Simulation summary

SiH3OCH(CH2N(CH3)2)(CH3) adsorbed on Si-terminated NiSi2(111) | RPBE//rev-vdW-DF2 (remark: the same calculation in rev-vdW-DF2 missed its lab check; some starts fell apart, so it may be short-lived) | surface binding energy of the adsorbate, E_b (negative if bound) 0.47 eV | formation energy, gas references CH4, NH3, H2O, SiH4 and H2 5.73 eV
Si2H6 adsorbed on Si-terminated tetragonal MoSi2(112) precovered with 4.0 N(CH3)2 per nm², 1.24 nm² cell | rev-vdW-DF2 (remark: this method missed its lab check on clean surfaces) | surface binding energy of the adsorbate, E_b (negative if bound) -0.34 eV | change in adsorption energy relative to the clean surface (positive = weaker binding) 0.05 eV
H2S adsorbate on a bare hexagonal La2O3(0001) slab, coverage 0.83 per nm², intact | RPBE-D3//r2SCAN+rVV10 (remark: not checked against measurements; at best metastable, as a reacted form is lower in r2SCAN+rVV10) | adsorption energy, negative when adsorption is favourable -0.36 eV
HCN on N-terminated ε-TaN(10-11) | r2SCAN+rVV10//rev-vdW-DF2 (remark: the same calculation in rev-vdW-DF2 missed its lab check) | surface binding energy of the adsorbate, E_b (negative if bound) -3.65 eV | formation energy relative to CH4(g), NH3(g) and H2(g) -0.07 eV